| crystal | symmetry | case | functional | remark | surface energy γ [J m⁻²] |
|---|---|---|---|---|---|
| LiInSi2O6 | C2/c | (001) surface, 7.6 Å film | HSE12 | doubtful: it includes the strain energy of another functional's geometry | 1.5 |
| Cs2MgCl4 | I4/mmm | (100) surface, 10.1 Å film | DFT-r2SCAN | - | 0.2 |